- Mg₂MnNb₂O₈ (C2/c, monoclinic): r2SCAN+U magnetization M 0.00 Bohr magnetons per atom
- ZnTaO₄ (P1̄, triclinic): r2SCAN+rVV10 magnetization M 0.00 Bohr magnetons per atom
- Mg₃Si₄O₁₀(O₂) (Cc, monoclinic): DFT (r2SCAN) magnetization M 0.00 Bohr magnetons per atom
- Lu₂W₃O₁₂ (Pbcn, orthorhombic): hybrid DFT (HSE06) magnetization M 0.00 Bohr magnetons per atom
- Co₂₃Rh₂₄AgAs₂₄ (Pm, monoclinic): DFT (r2SCAN) (remark: the magnetic order is undecided) magnetization M 0.25 Bohr magnetons per atom
- HfBi (P4/nmm, tetragonal): r2SCAN+D4 magnetization M 0.00 Bohr magnetons per atom
- Zr₃C₂ (R3̄m, rhombohedral): OFR2 magnetization M 0.00 Bohr magnetons per atom
- AgZn₂InPo₄ (I4̄2m, tetragonal): hybrid DFT (HSE06) magnetization M 0.00 Bohr magnetons per atom
- ScAl₂B₆ (Pbam, orthorhombic): DFT (r2SCAN) magnetization M 0.00 Bohr magnetons per atom
- YbV₄O₈ (P2₁/c, monoclinic): DFT (r2SCAN) magnetization M 0.46 Bohr magnetons per atom
- Ca₂Ag₂Hg (C2/m, monoclinic): DFT-PBEsol magnetization M 0.00 Bohr magnetons per atom
- Cs₂Te₂ (Pbam, orthorhombic): DFT (r2SCAN) magnetization M 0.00 Bohr magnetons per atom
- half-Heusler HfNiPb: DFT (r2SCAN) magnetization M 0.00 Bohr magnetons per atom
- IrSbS (Pca2₁, orthorhombic): hybrid DFT (HSE06) magnetization M 0.00 Bohr magnetons per atom
- Ag₂ZnSnTe₃S (Cm, monoclinic): HSEsol magnetization M 0.00 Bohr magnetons per atom
- TaNbO₄ (P2₁, monoclinic): hybrid DFT (HSE06) magnetization M 0.00 Bohr magnetons per atom
- Zn₂TeS (I4̄2d, tetragonal): r2SCAN+rVV10 magnetization M 0.00 Bohr magnetons per atom
- LaYNi10 (Pmmm): DFT (r2SCAN) magnetization M 0.30 Bohr magnetons per atom
- AgZn₂AlTe₄ (I4̄2m, tetragonal): HSE06+D3 magnetization M 0.00 Bohr magnetons per atom
- Hg₂Tl₂Te (R3̄m, rhombohedral): optB86b-vdW magnetization M 0.00 Bohr magnetons per atom
- Ac2InTe (Fm-3m): DFT (r2SCAN) magnetization M 0.00 Bohr magnetons per atom
- In₂Te₅O₁₃ (P1̄, triclinic): r2SCAN+rVV10 magnetization M 0.00 Bohr magnetons per atom
- Ba₂Ag(PO₄)₂ (C2/m, monoclinic): r2SCAN+rVV10 magnetization M 0.00 Bohr magnetons per atom
- Ti15IrS32 (R3m): DFT (r2SCAN) magnetization M 0.00 Bohr magnetons per atom
- Y₂GaTe (P6₃/mmc, hexagonal): r2SCAN+rVV10 magnetization M 0.00 Bohr magnetons per atom
- W₃Si₄ (I4/mmm, tetragonal): DFT (r2SCAN) magnetization M 0.00 Bohr magnetons per atom
- BaSr₄O₅ (C2/m, monoclinic): r2SCAN+U magnetization M 0.00 Bohr magnetons per atom
- Cs₂LiGaP₂ (Ibam, orthorhombic): r2SCAN+rVV10 magnetization M 0.00 Bohr magnetons per atom
- CaNi2SiP (P4/nmm): DFT (r2SCAN) magnetization M 0.00 Bohr magnetons per atom
- CdSb₂O₆ (P3̄1m, trigonal): DFT (r2SCAN) magnetization M 0.00 Bohr magnetons per atom
- In₂TiO₅ (Pnma, orthorhombic): HSEsol magnetization M 0.00 Bohr magnetons per atom
- Pt₂Sn (I4/mmm, tetragonal): DFT (r2SCAN) magnetization M 0.00 Bohr magnetons per atom